- Al₂PSb in R3m, #160: GW (G0W0@PBE) computed smallest direct gap 1.100 eV